DFT results

PBEsol run on ThP [Fm3̄m, cubic] finished: resistivity at 300 K of a square wire 8 nm wide = 20.8 μΩ cm
PBEsol run on B2 TiRu finished: resistivity at 300 K of a square wire 8 nm wide = 23.4 μΩ cm
PBEsol run on YBi [P63/mmc] finished: resistivity at 300 K of a square wire 8 nm wide = 69.9 μΩ cm
PBEsol run on LiBaPb₃ [I4mm, tetragonal] finished: resistivity at 300 K of a square wire 8 nm wide = 36.0 μΩ cm
PBEsol run on Ti₃SnC₂ [R3m, rhombohedral] finished: resistivity at 300 K of a square wire 8 nm wide = 25.1 μΩ cm
PBEsol run on LaMgCu [P6̄2m, hexagonal] finished: resistivity at 300 K of a square wire 8 nm wide = 69.7 μΩ cm
PBEsol run on TlCu₂Se₂ [I4/mmm, tetragonal] finished: resistivity at 300 K of a square wire 8 nm wide = 42.4 μΩ cm
PBEsol run on CaRhN [P4₂/mmc, tetragonal] finished: resistivity at 300 K of a square wire 8 nm wide = 13.9 μΩ cm